Ir2Si [Pnma, orthorhombic], substitutional copper on the silicon site (Cu_Si), sublattice concentration 1/8
functional: r2SCAN+SOC
remark: doubtful: it includes the strain energy of another functional's geometry
substitutional energy: 2.1 eV

TiRu2Al [P4/mmm], (110) surface, 6.4 Å film
functional: DFT-r2SCAN
average nearest-neighbor distance: 2.565 angstrom
slab thickness between the outermost nuclei: 4.292 angstrom
min. internuclear distance: 2.531 angstrom

Sn3PO4F3 [P1, triclinic], substitutional nitrogen on the oxygen site (N_O) (1-fold site), sublattice concentration 1/12
functional: r2SCAN+rVV10
substitutional energy: 4.3 eV

Cd7S6Se [R3m], Te substituting for S (site 2 of 6), 1 in 18
functional: WC
calculated largest gap near EF: 0.605 eV
calculated energy of the lowest unoccupied state relative to the highest occupied state: 0.605 eV

calcite CaCO3 [R-3c, rhombohedral], substitutional boron on the carbon site (B_C), sublattice concentration 1/8
functional: EV93
net μ_spin per cell: 1.002 μ_B
largest single-site spin moment (m_max): 0.256 μ_B

Co4Ni3 [P63/m], (0001) surface, 5.9 Å film
functional: DFT-r2SCAN
average nearest-neighbor distance: 2.412 angstrom
slab thickness between the outermost nuclei: 3.941 angstrom
min. internuclear distance: 2.398 angstrom

stannite Cu2HgSnSe4 [I-42m, tetragonal], substitutional manganese on the copper site (Mn_Cu), sublattice concentration 1/8
functional: DFT-HSE06
remark: doubtful: the moment doesn't fit the electron count, so bands are partly filled on this k-mesh
calculated energy of the lowest unoccupied state relative to the highest occupied state: 0.000 eV
net μ_spin per cell: 4.75 μ_B
largest single-site spin moment (m_max): 4.457 μ_B

Y2Pd2Au [P4/mbm, tetragonal], (100) surface plane, 3.7 Å thick
functional: DFT-PBEsol
workfunction: 3.7 eV

BeGeN2 [Pna2_1, orthorhombic], (010) surface plane, 8.9 Å thick
functional: DFT-HSE06
surface energy: 2.1 J/m²

BiSb5Se2Te7 [P3m1, trigonal], neutral tellurium on the antimony site (Te_Sb) (site 4 of 5), 45-atom supercell, elemental reference states
functional: rev-vdW-DF2
remark: doubtful: it includes the strain energy of another functional's geometry
defect formation enthalpy ΔHf: 1.1 eV

Ca4Nb4Sn3Ge [Amm2, orthorhombic]
functional: DFT-r2SCAN
enthalpy of formation: -0.4 eV atom⁻¹

SiO2 [P1]
functional: DFT-PBEsol
unit-cell edge length a: 4.930 angstrom
lattice parameter b: 7.101 angstrom
lattice parameter c: 7.107 angstrom

Sc3RuGa2AlZn2 [Amm2]
functional: DFT-PBEsol
enthalpy of formation: -0.5 eV atom⁻¹

Ti6Pt7Al16 [Fm-3m], Co substituting for Pt (site 1 of 2), 1 in 7
functional: DFT-r2SCAN
substitutional energy: 1.5 eV

ZrMo2O8 [P-3m1, trigonal], substitutional zinc on the molybdenum site (Zn_Mo), 16.7% Zn-doped
functional: r2SCAN+D3(BJ)
remark: doubtful
largest single-site spin moment (m_max): 1.813 μ_B

ScZn2Ga2 [I4/mmm, tetragonal], (100) surface plane, 3.9 Å thick
functional: DFT-HSE06
remark: doubtful: it includes the strain energy of another functional's geometry
surface energy: 1.2 J/m²

B4AsP3 [P-43m, cubic]
functional: MGGAC
lowest photon energy hν with α ≥ 10 μm⁻¹: 4.200 eV
589 nm reflectivity: 24.40 %
index of refraction at 589 nm: 2.953
absorption index k at 589 nm: 0.007
index of refraction at 193 nm: 5.236
absorption index k at 193 nm: 2.464

CuZn2Al [I4/mmm, tetragonal], neutral copper on the aluminum site (Cu_Al), 36-atom supercell, elemental reference states
functional: DFT-HSE06
remark: doubtful: it includes the strain energy of another functional's geometry
defect formation enthalpy ΔHf: -0.5 eV

BaMg2Ga6 [Immm, orthorhombic]
functional: DFT-HSE06
near-Fermi-level density of states (DOS, window half-width ≈ 0.2 eV): 0.265 states/eV per atom

MgHfZrIn [Pmmm, orthorhombic]
functional: DFT-HSE06
mean atomic volume: 22 Å³ per atom

Ga3PAs2 [Pm], neutral As vacancy (site 4 of 4), 24-atom cell, from the pure elements
functional: PET-OMat-S+D3(BJ) (machine-learned potential)
defect formation enthalpy ΔHf: 2.9 eV

ScZr4In5 [P4/mmm, tetragonal]
functional: DFT-PBEsol
near-Fermi-level density of states (DOS, window half-width ≈ 0.4 eV): 0.710 states/eV per atom

Mg3Zn8Ga [Cm, monoclinic], neutral vacancy on the zinc sublattice (V_Zn) (site 4 of 6), 36-atom supercell, elemental reference states
functional: DFT-r2SCAN
defect formation enthalpy ΔHf: 0.3 eV

BaMg2Zn2Ge2 [R-3m, rhombohedral], (11-20) surface plane, 4.5 Å thick
functional: DFT-r2SCAN
average nearest-neighbor distance: 2.725 angstrom
slab thickness between the outermost nuclei: 2.674 angstrom
min. internuclear distance: 2.551 angstrom